Computed values

| Formula | Functional | Work of separation W_sep [J m-2] | Shortest distance across the interface [Å] | Interface dipole barrier [eV] |
|---|---|---|---|---|
| I41/a ZrGeO4(001) on Pa-3 SrN2O6(100) | r²SCAN+rVV10 | 0.49 | 2.33 | -0.44 |